Calculated properties

HSE06 hybrid DFT gives SrAuCuGe$_2$ (No. 119) (+0.75% equibiaxial strain in (001)) a volume of 20.3 Å³ per atom.